DFT results

Q: What does r2SCAN give for monoclinic Al1 Be1 F5 (C2/c)?
A: The shortest Be–F bond length is 1.54 angstrom and the shortest Al–F bond length is 1.80 angstrom.

Task: estimate the r²SCAN+rVV10 result for K2CuAsCl6 (C2).
Answer: shortest Cu–Cl bond length 2.29 angstrom, shortest As–Cl bond length 2.36 angstrom and shortest K–Cl bond length 3.15 angstrom

Q: What does r2SCAN give for monoclinic Co2 Fe8 Zn1 (C2/m)?
A: The shortest Fe–Co bond length is 2.44 angstrom, the dNN(Fe–Fe) is 2.47 angstrom and the shortest Fe–Zn bond length is 2.51 angstrom.

Q: What does r²SCAN+rVV10 give for YSnOS2 (P4/nmm)?
A: The shortest Y–O bond length is 2.21 angstrom and the shortest Sn–S bond length is 2.41 angstrom.

Task: estimate the r²SCAN+rVV10 result for monoclinic As4 Mg2 Sr3 (C2/m).
Answer: dNN(As–As) 2.50 angstrom, shortest Mg–As bond length 2.64 angstrom and shortest Sr–As bond length 3.15 angstrom

Q: What does r²SCAN+rVV10 give for RbBrCl4 (P-1)?
A: The dNN(Cl–Cl) is 2.11 angstrom, the shortest Br–Cl bond length is 2.39 angstrom and the shortest Rb–Cl bond length is 3.30 angstrom.

Task: estimate the r2SCAN result for triclinic Gd1 Na1 P2 S6 (P-1).
Answer: shortest P–S bond length 2.01 angstrom, shortest Gd–S bond length 2.81 angstrom and shortest Na–S bond length 2.85 angstrom

Task: estimate the r²SCAN+rVV10 result for orthorhombic Cl1 Lu1 Se1 (Pmmn).
Answer: shortest Lu–Cl bond length 2.60 angstrom and shortest Lu–Se bond length 2.77 angstrom

Q: What does r2SCAN give for NiAu5 (Amm2)?
A: The shortest Ni–Au bond length is 2.71 angstrom and the dNN(Au–Au) is 2.77 angstrom.

Q: What does r²SCAN+rVV10 give for orthorhombic Bi6 Sn2 Sr5 (Pbam)?
A: The shortest Sn–Bi bond length is 2.94 angstrom and the shortest Sr–Bi bond length is 3.39 angstrom.

Q: What does r2SCAN give for orthorhombic Pt3 Rb1 (Pmmn)?
A: The dNN(Pt–Pt) is 2.60 angstrom and the shortest Rb–Pt bond length is 3.33 angstrom.

Q: What does r²SCAN+U give for monoclinic Cl2 Co1 Cu3 H6 O6 (P2_1)?
A: The shortest O–H bond length is 0.98 angstrom, the shortest Cu–O bond length is 1.97 angstrom, the shortest H–Cl bond length is 2.09 angstrom and the shortest Co–O bond length is 2.10 angstrom.

Task: estimate the r2SCAN result for Rh2ZrGa (I4/mmm).
Answer: shortest Rh–Ga bond length 2.74 angstrom and shortest Rh–Zr bond length 2.74 angstrom

Q: What does r²SCAN+U give for monoclinic Ba2 Cu1 O7 Si2 (C2/c)?
A: The shortest Si–O bond length is 1.60 angstrom, the shortest Cu–O bond length is 1.94 angstrom and the shortest Ba–O bond length is 2.63 angstrom.

Q: What does r²SCAN+rVV10 give for monoclinic PbCPH6Br3 (Pm)?
A: The shortest C–H bond length is 1.09 angstrom, the shortest P–H bond length is 1.40 angstrom, the shortest H–Br bond length is 2.58 angstrom and the shortest Pb–Br bond length is 2.93 angstrom.

Task: estimate the r²SCAN+U+rVV10 result for tetragonal Br1 Ni1 O1 (P4/nmm).
Answer: shortest Ni–O bond length 2.04 angstrom and shortest Ni–Br bond length 2.64 angstrom

Q: What does r2SCAN give for tetragonal Mg1 Rh5 Y4 (P4/mmm)?
A: The shortest Mg–Rh bond length is 2.80 angstrom and the shortest Y–Rh bond length is 2.90 angstrom.

Task: estimate the r2SCAN result for orthorhombic Gd2 Ge1 O5 (Pnma).
Answer: shortest Ge–O bond length 1.74 angstrom and shortest Gd–O bond length 2.29 angstrom

Task: estimate the r²SCAN+rVV10 result for monoclinic Ir1 Nb1 Se4 (Cm).
Answer: shortest Nb–Se bond length 2.45 angstrom and shortest Ir–Se bond length 2.50 angstrom

Q: What does r²SCAN+rVV10 give for triclinic C11H11ClN2O2S (P-1)?
A: The shortest C–Cl bond length is 1.74 angstrom.

Task: estimate the r2SCAN result for tetragonal Ir1 Pd2 Zn4 (I4/mmm).
Answer: shortest Ir–Zn bond length 2.59 angstrom and shortest Pd–Zn bond length 2.59 angstrom

Task: estimate the r2SCAN result for tetragonal C1 Ni1 Pt1 Y2 (P4/mmm).
Answer: shortest Ni–C bond length 1.80 angstrom, shortest Y–C bond length 2.48 angstrom and shortest Y–Pt bond length 3.06 angstrom

Q: What does r2SCAN give for hexagonal Co1 Si1 Ti1 (P-62m)?
A: The shortest Co–Si bond length is 2.34 angstrom and the shortest Ti–Co bond length is 2.52 angstrom.

Task: estimate the r²SCAN+U result for trigonal Cd1 Mn1 O6 Pu1 (P-31c).
Answer: shortest Mn–O bond length 1.91 angstrom, shortest Pu–O bond length 2.06 angstrom and shortest Cd–O bond length 2.31 angstrom